DFT results

formula	space group	method	remark	energy of mixing from HfNbTi2O8 and HfNbGe2O8 in the P422 structure [meV/atom]
HfNbTiGeO8	P222	r2SCAN	doubtful: it includes the strain energy of another functional's geometry	-31.54